{"formula": "ordered In0.25Ga0.25Al0.5P", "sg": "P3m1", "case": "(0001) in-plane biaxial strain of +3%", "xc": "GFN1-xTB (tight binding)", "remark": "without LO-TO splitting", "maximum zone-center phonon frequency (no LO-TO splitting) [cm^-1]": 386}
{"formula": "ordered Ba0.5Sr0.5RuO3", "sg": "Imm2", "case": "+3% axial strain in the [010] direction", "xc": "DFT (PBEsol)", "volume per atom [A^3/atom]": 12}